Simulation summary

Q: What does DFT-PBEsol give for a neutral As interstitial in Ga4AsSb3 (P-4m2) (32-atom cell, from the pure elements)?
A: The formation enthalpy is 2.36 eV.